When As substituting for N (site 1 of 2) in TaNbN (P31m) (1 in 9) is calculated with SCAN, the electronic density of states near the Fermi level (within about 0.4 eV) is 0.416 states/eV per atom. We ran r²SCAN on a 2D sheet of MoWTe$_{4}$ (Pmma, No. 51) (1 layer) and found that its calculated minimum vertical band gap is 1.200 eV.